rhombohedral aluminium triazide (R-3, rhombohedral) by r2SCAN => bulk modulus 12 GPa
orthorhombic beryllium tin fluoride Be2SnF8 (Pbam, orthorhombic) by r2SCAN => bulk modulus 23 GPa